[r²SCAN+rVV10] adsorbate-free Si(001)-(2×1) strained biaxially by −3.0% in the surface plane, reaction BH3(g) → BH2* + H* (dissociative adsorption) at the two atoms of one dimer (bare Si and bare Si), 2.22 nm² slab cell: d(B–Si) at the TS (bond formed) = 1.97 angstrom, d(H–Si) at the TS (bond formed) = 1.52 angstrom, transition-state interatomic distance of the B–H bond broken in the reaction = 1.91 angstrom, ν_i(TS), lower bound = 300 1/cm